Calculated properties

NaICl2 (space group P63/mmc) was studied in evGW@r²SCAN, where its computed bandgap equals 5.1 eV. cubic perovskite CsPbBr3 was studied in TPSS, where its computed bandgap equals 1.8 eV. Within DFT-r2SCAN, Ba2LaNbO6 (space group C2/m) (-1.5% axial strain in the [010] direction) is found to have a computed bandgap of 3.6 eV. Ni2Te (space group P63/mmc) was studied in DFT-PBEsol, where its computed bandgap equals 0.0 eV. Within DFT-HSE06, BaCu2Ga5 (space group Immm) is found to have a computed bandgap of 0.0 eV. Sn3Ti2SSe9 (space group P3m1) was studied in DFT-HSE06, where its computed bandgap equals 0.6 eV. C6H2B2Cl2O4 (space group P-1) (at 2 GPa) was studied in r²SCAN+D4, where its computed bandgap equals 3.4 eV. Within DFT-r2SCAN, Al7N2P5 (space group I-4m2) (same cell size and shape as Ga7N2P5) is found to have a computed bandgap of 1.3 eV.